With r²SCAN+rVV10, we obtain for the Pd (111)–rock salt-structured TiN (001) interface a spacing of 2.29 Å.

Calculations on the Ni (111)–ZrO2 (001) (tetragonal zirconia type) interface with r²SCAN+rVV10 yield a spacing of 1.68 Å.

With r²SCAN+rVV10, we obtain for Pd(001) on Sr-ended SrSnO3(010) (orthorhombic perovskite structure) a spacing of 2.34 Å.

With r²SCAN+rVV10, we obtain for the Ru (0001)–orthorhombic perovskite-structured YAlO3 (100) interface a spacing of 2.07 Å.

Calculations on the Cd (0001)–Al2O3 (01−12) (corundum type) interface with r²SCAN+rVV10 yield a spacing of 2.67 Å.

Calculations on Pt(001) on Ga2O3(010) (β-gallia structure) with r²SCAN+rVV10 yield a spacing of 1.84 Å.

Calculations on the Ir (111)–ZrO2 (−111) (baddeleyite type) interface with r²SCAN+rVV10 yield a spacing of 1.91 Å.

With r²SCAN+rVV10, we obtain for the Pt (001)–rock salt-structured MgO (110) interface a spacing of 2.16 Å.

Calculations on the Cu (001)–fluorite-structured CdF2 (111) interface with r²SCAN+rVV10 yield a spacing of 1.98 Å.

With r²SCAN+rVV10, we obtain for the Cr (110)–SiO2 (0001) (quartz type) interface a spacing of 3.29 Å.

With r²SCAN+rVV10, we obtain for the W (110)–spinel-structured MgAl2O4 (001) interface a spacing of 2.37 Å.

With r²SCAN+rVV10, we obtain for the Ir (001)–Sr-terminated orthorhombic perovskite-structured SrHfO3 (010) interface a spacing of 2.28 Å.